When gaseous Ir(Me-amd)(C2H4)2 (name: (N,N'-dimethylacetamidinato)bis(ethylene)iridium) is calculated with G0W0@ωB97X-D3(BJ)//ωB97X-D3(BJ) (remark: not checked against measurements), the electron binding energy of occupied level 25, numbered downward from the highest with degenerate levels taken together is 29.2 eV.

We ran r2SCAN meta-GGA on boron replacing silicon at the carbon-core 90° Shockley partial basal dislocation in carborundum (space group #186) (4H polytype, Burgers vector 1/3⟨1-100⟩, line along ⟨11-20⟩, glide plane (0001), core structure: glide set, with the single-period reconstruction, one defect per 12.3 Å of line) and found that its distance between B and its closest neighboring atom at the core, charge -1 is 1.67 Å, its Loewdin partial charge of the boron atom at the dislocation core, for overall defect charge -1 is 0.09 e, its distance from the dislocation core center to the most stable site, q = -1 is 2.3 Å and its excess Voronoi volume of its most stable site in the clean dislocation core, for charge state -1 is -5.9 %.

When the reaction Sb(CH3)3(g) → Sb(CH3)2* + CH3* (dissociative adsorption; Sb(CH3)2 goes to the P atom and CH3 to the In atom) at two bonded surface atoms (bare In and bare P) on clean InP(111)A-2×2 (1.80 nm² cell) is calculated with HSE06-D3(BJ)//r2SCAN+rVV10 (remark: r2SCAN+rVV10 missed its lab check on barriers; a higher saddle may lie on the way; a spin crossing wasn't calculated; its electronic state is in doubt; the path was followed in a higher electronic state), the barrier height referenced to the adsorbed state is 1.82 eV, the ETS relative to separated reactants is 0.86 eV and the Ea,rev (from an intermediate) is 1.59 eV.

When an O atom (bonded to 4 Zn; 3.66 Å from the defect) at an O vacancy holding two H (charge +2; as one H on metal and a hydroxyl; the missing O was bonded to 1 Ga and 3 Zn; nearest metals Zn at 1.7 Å, Zn at 2.0 Å, Zn at 2.9 Å, Ga at 3.0 Å and Zn at 3.1 Å) in amorphous gallium zinc oxide with an atomic Ga:Zn ratio of 1:2 is calculated with r2SCAN meta-GGA (remark: not checked against measurements; a learned potential made the glass; includes a lasting rearrangement of the glass; without the cell's charged background, about 0.2 eV higher per unit of positive charge; with the core hole its sign may differ), the initial-state O 1s core-level binding energy shift relative to the O average in the defect-free film is -0.30 eV and the initial-state contribution to the O 1s binding energy shift, referenced to the same atom with no defect present is 0.04 eV.

We ran HSE06 (partly with r2SCAN force constants) + T-matrix and Boltzmann transport on a sodium substitutional on gallium (Na_Ga) in IGZO (space group #160) (ordered approximant, net defect charge -2 e, 1×10²⁶ defects/m³, e-ph scattering omitted) (remark: the same calculation in r2SCAN missed its lab check on dopants that give free carriers; the real, disordered material conducts heat much less well) and found that its mode-averaged phonon scattering rate at 1.5 THz due solely to defect-induced mass disorder is 0.21 ns⁻¹ and its mode-averaged phonon scattering rate at 4 THz due solely to defect-induced mass disorder is 2.8 ns⁻¹.

When the removal of one surface atom as ZrBr(g) on clean ZrN(100) surface after uptake of 2.4 Br atoms/nm² (A = 0.84 nm² per surface cell) is calculated with rev-vdW-DF2//r2SCAN+rVV10 (remark: not checked against measurements; an upper bound), the ΔE_removal at the most favorable site found, with any ligands drawn from the surface is 8.87 eV.

When cadmium(II) selenide (space group #186) (wurtzite-type, sheared along [-12-10] on (10-10) with the remaining stresses relaxed to zero) is calculated with r2SCAN meta-GGA, the bond distance r_Cd–Se (bond with the largest elongation, shear strain 17.5%) is 2.685 Å, the bond distance r_Cd–Se (bond with the largest elongation, shear strain 21%) is 2.698 Å, the bond distance r_Cd–Se (bond with the largest elongation, shear strain 24.5%) is 2.712 Å, the bond distance r_Cd–Se (bond with the largest elongation, shear strain 28%) is 2.725 Å, the bond distance r_Cd–Se (bond with the largest elongation, shear strain 31.5%) is 2.738 Å and the bond distance r_Cd–Se (bond with the largest elongation, shear strain 35%) is 2.748 Å.

When a hafnium–germanium defect pair (Hf_Al–Ge_Al) in alpha-aluminum(III) oxide (space group #167) (charge -1, spin 1/2, about C3 symmetry, nucleus: Ge with 3 O at 2.01 Å, part of the defect and with the most spin) is calculated with r2SCAN on HSE06 geometries, the nuclear quadrupole coupling constant CQ of ⁷³Ge is 144 MHz and the integrated spin magnetization in the atom's Voronoi volume is 0.441 electrons.